Simulation summary

Within DFT (r2SCAN), a (100) slab of Ta4Os (space group #87) is found to have a surface energy per unit area of 3.14 J/m2. A (1-11) slab of Mg3Al4Hf(HPO4)4(PO4)4·8H2O (space group #1) was studied in DFT (r2SCAN), where its surface energy per unit area equals 0.49 J/m2. A (10-1) slab of CoNi3Si4 (space group #6) (no spin) was studied in DFT (PBEsol), where its surface energy per unit area equals 2.28 J/m2. A (112) slab of Mg7SiN6 (space group #72) was studied in DFT (r2SCAN) (remark: may be polar), where its surface energy per unit area equals 1.79 J/m2.